Computed values

- HgZn4S3Te2 (space group Cm): DFT-HSE06 lattice parameter along the a axis 13.49 Å, cell parameter along the b axis 4.115 Å, c-axis lattice parameter 10.05 Å, density 5.549 g cm⁻³, mean NN distance 2.430 Å, β (conventional cell) 119.2 deg